Formula & Case & Theory & Remark & Electron affinity [eV] \\
\hline
MgSnS2 & sheet, +1% uniaxial strain along a shortest lattice vector & HSE06@PBE & doubtful & 4.39 \\
LiO$_{4}$Br & 2D form, lattice parameters set to LiO$_{4}$I values & DFT (PBEsol) & - & 4.86 \\
Bi2Te3 & sheet & DFT-LDA & - & 4.59 \\
WSe2 & sheet, +2% biaxial strain in its plane & rSCAN & - & 4.06 \\
Hf$_{3}$S$_{4}$Se$_{2}$ & 2D form, uniaxial strain of +1% in the sheet plane, transverse to the shortest primitive vector & DFT (PBE) & - & 5.00 \\
BiSb$_{3}$S$_{6}$ & 2D form, uniaxial strain of +0.5% in the sheet plane, transverse to the shortest primitive vector & DFT (PBE) & doubtful & 3.85 \\
GeSSe & 2D form, biaxial strain ε$_{∥}$ = +3% & DFT-LDA & doubtful & 6.17 \\
MoTe$_{4}$Br & 2D form, +2% in-plane uniaxial strain perpendicular to the shortest lattice vector, other dimensions fixed & DFT (PBE) & - & 3.94 \\
GeP & 2D form, biaxial strain ε$_{∥}$ = +1.2% & DFT (PBEsol) & - & 4.11 \\
CrOCl & 2D form, biaxial strain ε$_{∥}$ = +1.6% & HSE06 hybrid DFT & - & 4.38 \\
WMoSe$_{4}$ & 2D form & rev-vdW-DF2 & - & 3.88 \\
Zr$_{2}$SnS$_{6}$ & 2D form & WC & - & 6.04 \\